[SevenNet-l3i5 (machine-learned potential)] TaWMoAsP2 (space group Cm): S-wave velocity of the polycrystalline material = 2.633 km s⁻¹, Debye temperature derived from elastic moduli = 350.5 K
[GGA-PBE] RbLi2Au3 (space group P-3m1): S-wave velocity of the polycrystalline material = 1.221 km s⁻¹, Debye temperature derived from elastic moduli = 141.2 K
[PET-OMat-S (machine-learned potential)] ordered Mg0.5Zn0.5Sc2Se4 (space group F-43m): S-wave velocity of the polycrystalline material = 2.272 km s⁻¹, Debye temperature derived from elastic moduli = 260.0 K
[PET-OMat-S (machine-learned potential)] Zr4Ni3PdSn4 (space group P-43m): S-wave velocity of the polycrystalline material = 2.904 km s⁻¹, Debye temperature derived from elastic moduli = 354.9 K
[PET-MAD-S 1.6 (machine-learned potential)] Mg4Cu3AuSn4 (space group P-43m): S-wave velocity of the polycrystalline material = 2.471 km s⁻¹, Debye temperature derived from elastic moduli = 299.4 K
[PET-OMat-S (machine-learned potential)] ordered AlP0.5As0.25Sb0.25 (space group Pmm2): S-wave velocity of the polycrystalline material = 3.460 km s⁻¹, Debye temperature derived from elastic moduli = 399.2 K
[SevenNet-l3i5 (machine-learned potential)] ordered LiAl0.75Ga0.25O2 (space group P1): S-wave velocity of the polycrystalline material = 4.194 km s⁻¹, Debye temperature derived from elastic moduli = 630.5 K
[Stillinger-Weber (force field)] Zn8SeS3Te4 (space group I-4m2): S-wave velocity of the polycrystalline material = 2.558 km s⁻¹, Debye temperature derived from elastic moduli = 293.7 K